Calculations on the point defect Sn_Se (next to 1 Ti and 2 Zr) in ordered Zr₀.₅Ti₀.₅Se₂ (P2/m) (1 in every 16 substituted) with r2SCAN+rVV10 yield a D(E) averaged from about 0.4 eV below to about 0.4 eV above E_F of 0.489 states/eV per atom.
Calculations on the (10-10) surface of AcOH (R-3m) (4.8 Å film) with HISS (remark: doubtful: it includes the strain energy of another functional's geometry) yield an E_surf of 1.16 J m⁻².